DFT results

[transition-state theory on optB88-vdW//r2SCAN+rVV10] amorphous SiO2 with 4.1 OH per nm², dicarbonyl(cyclopentadienyl)(ethyl)ruthenium adsorbed on a full inhibitor layer of bis(dimethylamino)dimethylsilane (bound by SiMe2(NMe2)2 + H* → SiC4H12N* + C2H7N; 2.1 per nm²), 1.45 nm² cell, gas at 10 Pa (remark: not checked against measurements; one patch of a glass that a learned potential made; the slab has a lower form; with estimated vibrations): log10 of the equilibrium fractional coverage by the intact molecule, ignoring reactions (250 °C) = -5.1
[r2SCAN+rVV10] TiN(111), with a full layer of O in the places of the next N, and H on one O in three, carrying the product of O-H* + Ru(EtCp)2 → O-Ru(EtCp)* + EtCpH, H2 adsorbed, 0.93 nm² cell (remark: the precursor's own reaction is doubtful; the reference surface relaxed to a lower form): change in the cell's dipole moment on adsorption (positive if its positive end points outward) = -0.02 e Å, change in work function on adsorption = 0.04 eV, zero-point correction to the adsorption energy = 0.06 eV, harmonic entropy of adsorption (250 °C, 1 bar) = -69 J/(mol K)
[transition-state theory on optB88-vdW//r2SCAN+rVV10] clean (110) surface of tungsten, W(CO)6 adsorbed on a full inhibitor layer of aniline (bound by aniline → C6H6N* + ½ H2; 2.7 per nm²), less one molecule per cell,, 1.48 nm² cell, gas at 10 Pa (remark: not checked against measurements; with estimated vibrations): log10 of the equilibrium fractional coverage by the intact molecule, ignoring reactions (250 °C) = -9.3
[transition-state theory on rev-vdW-DF2//r2SCAN+rVV10] amorphous HfO2 with 6.7 OH per nm², reaction [C4H9S]* + ZnEt2 → Et* + [C4H9S]ZnEt (ZnEt2 = diethylzinc) at a full inhibitor layer of butanethiol (bound by BuSH + OH* → C4H9S* + H2O; 3.3 per nm²), 1.19 nm² cell, gas at 10 Pa (remark: not checked against measurements; from a constrained structure, not a true saddle; in the adsorbed product the ligand only bridges to the surface; one patch of a glass that a learned potential made; the constraint may raise the top; with estimated vibrations): log10 of the net rate per site in s⁻¹, ignoring competing reactions (150 °C) = -6.4, log10 of the net rate per site in s⁻¹, ignoring competing reactions (250 °C) = -4.6, log10 of the net rate per site in s⁻¹, ignoring competing reactions (350 °C) = -3.9
[r2SCAN+rVV10] clean (0001) surface of ruthenium, reaction Hf(MeCp)2Me2 → Hf(MeCp)2Me* + Me* (Hf(MeCp)2Me2 = dimethylbis(methylcyclopentadienyl)hafnium), 1.57 nm² cell (remark: this method missed its lab check on barriers; a higher saddle may lie on the way; a lower path may exist): transition-state energy (relative to the separated reactants) = -2.63 eV
[r2SCAN+rVV10] amorphous Al2O3 with 7.2 OH per nm², reaction O-[C4H12NSi]* + MoO2(acac)2 → O-MoO(acac)2(O[C4H12NSi])* (MoO2(acac)2 = bis(acetylacetonato)dioxomolybdenum) at a full inhibitor layer of bis(dimethylamino)dimethylsilane (bound by SiMe2(NMe2)2 + H* → SiC4H12N* + C2H7N; 1.8 per nm²), 1.11 nm² cell (remark: not checked against measurements; one patch of a glass that a learned potential made; the slab has a lower form): transition-state energy (relative to the separated reactants) = 1.71 eV, reaction energy (from the separated reactants to the adsorbed products) = -0.55 eV
[transition-state theory on optB88-vdW//r2SCAN+rVV10] Mo native oxide, modeled as a-MoO3 with 4.1 OH/nm², reaction O-H* + Ru(EtCp)2 → O-Ru(EtCp)* + EtCpH (Ru(EtCp)2 = bis(ethylcyclopentadienyl)ruthenium) at a full inhibitor layer of aniline (bound by aniline + OH* → C6H6N* + H2O; 2.7 per nm²), less one molecule per cell,, 1.46 nm² cell, gas at 10 Pa (remark: not checked against measurements; an unconfirmed saddle; one patch of a glass that a learned potential made; with estimated vibrations): Arrhenius activation energy of the reaction from the adsorbed state (250 °C) = 0.26 eV, log10 of the rate constant of the reaction from the adsorbed state in s⁻¹ (250 °C) = 10.5, log10 of the reaction probability per collision (250 °C) = -8.7
[transition-state theory on ωB97M-V//r2SCAN+rVV10] Si(100)-(2×1), with one H on each dimer atom, carrying the product of Ru(PhEt)(Et-chd) → Ru(PhEt)* + Et-chd, reaction RuH(PhEt)* + H2 → RuH(H2)* + PhEt, 1.18 nm² cell, gas at 10 Pa (remark: not checked against measurements; a lower path may exist; the precursor's own reaction is doubtful; the products lie above the transition state): Arrhenius activation energy of the reaction from the adsorbed state (250 °C) = 1.59 eV, log10 of the rate constant of the reaction from the adsorbed state in s⁻¹ (250 °C) = -3.2, log10 of the reaction probability per collision (250 °C) = -16.5
[r2SCAN+rVV10] clean (111) surface of copper, reaction C2H5S* → C2H4 + SH* at a full inhibitor layer of diethyl disulfide (bound by Et2S2 → 2 C2H5S*; 2.7 per nm²), 1.48 nm² cell: length of the new H-S bond in the product = 1.37 Å
[transition-state theory on rev-vdW-DF2//r2SCAN+rVV10] bare Co(0001), reaction Ru(acac)2(CO)2 → Ru(acac)2(CO)* + CO* (Ru(acac)2(CO)2 = bis(acetylacetonato)dicarbonylruthenium), 1.47 nm² cell, gas at 10 Pa (remark: this method missed its lab check on sticking probabilities; crowded by its periodic images; the adsorbed molecule has a nearly broken bond; with estimated vibrations): log10 of the rate constant of the reaction from the adsorbed state in s⁻¹ (250 °C) = 7.4
[transition-state theory on rev-vdW-DF2//r2SCAN+rVV10] wurtzite CoO(0001) with 5.7 bridging OH per nm² (a model of cobalt's native oxide), carrying the product of O-H* + Mo(NtBu)2(NMe2)2 → O-Mo(NtBu)2(NMe2)* + HNMe2, reaction Mo(NtBu)2(NMe2)* + H2 → MoH(NtBu)(NHtBu)(NMe2)*, 1.40 nm² cell, gas at 10 Pa (remark: not checked against measurements; the product can fall back, so it assumes a further step that takes 1 s; the reference surface relaxed to a lower form; this method nearly closes the oxide's gap): log10 of the net rate per site in s⁻¹, ignoring competing reactions (150 °C) = -11.0, log10 of the net rate per site in s⁻¹, ignoring competing reactions (250 °C) = -10.9, log10 of the net rate per site in s⁻¹, ignoring competing reactions (350 °C) = -10.9, log10 of the net rate per site in s⁻¹, ignoring competing reactions (450 °C) = -10.9
[rev-vdW-DF2//r2SCAN+rVV10] H-covered Si0.5Ge0.5(100)-(2×1) in which both atoms of every dimer carry one H each, reaction MoCl5 → MoCl4* + Cl* (opening one of the surface's Si-Ge bonds), 1.22 nm² cell (remark: not checked against measurements; one random arrangement of the alloy; other bonds change too): reaction energy (from the separated reactants to the adsorbed products, with the surface annealed) = -1.04 eV
[HSE06-D3(BJ)//r2SCAN+rVV10] a-Si3N4 slab terminated by NH2 (4.3 nm⁻²) and NH (4.3 nm⁻²), reaction CCTBA → Co2(CO)5(C6H10)* + CO (CCTBA = dicobalt hexacarbonyl tert-butylacetylene), 1.16 nm² cell (remark: r2SCAN+rVV10 missed its lab check on barriers; its edge-sharing tetrahedra may be unusually reactive; its electronic state is in doubt; one patch of a glass that a learned potential made; the reference surface relaxed to a lower form; the slab has a lower form): transition-state energy (relative to the separated reactants) = 0.28 eV
[transition-state theory on rev-vdW-DF2//r2SCAN+rVV10] hydroxylated rutile SnO2(110) surface, terminal OH density 4.7 nm⁻² and bridging OH density 4.7 nm⁻², MoO2Cl2 adsorbed on a full inhibitor layer of (dimethylamino)trimethylsilane (bound by SiMe3(NMe2) + H* → SiC3H9* + C2H7N; 2.3 per nm²), less one molecule per cell,, 1.29 nm² cell, gas at 10 Pa (remark: not checked against measurements; sensitive to the slab's thickness; with estimated vibrations): log10 of the equilibrium fractional coverage by the intact molecule, ignoring reactions (400 °C) = -9.1